Calculated properties

According to DFT (PBEsol), monoclinic CrTi<sub>2</sub>HfC<sub>2</sub>N<sub>2</sub> (space group Cm) (4:4 superlattice) has a mean interatomic distance between nitrogen and its 6 nearest neighbouring atoms of 2.163 Å and a mean interatomic distance between carbon and its 6 nearest neighbouring atoms of 2.138 Å.